Computed values

When a surface Hf atom (bonded to 6 O; 0.8 Å below the adsorbate-free surface's top heavy atom) beside intact adsorbed iPrOH on pristine monoclinic HfO2(001) (adsorbed at a surface density of 0.95 × 10¹⁴ per cm²) is calculated with PBEsol ΔSCF on r2SCAN+rVV10 geometries (remark: its lab check passed, but had no case like this; the surface is metastable, as it has a lower form; at best metastable, as a reacted form is lower; a bond of the surface opens; less sure for a transition metal in a compound), the Hf 4f7/2 binding energy shift relative to the substrate peak is -0.15 eV.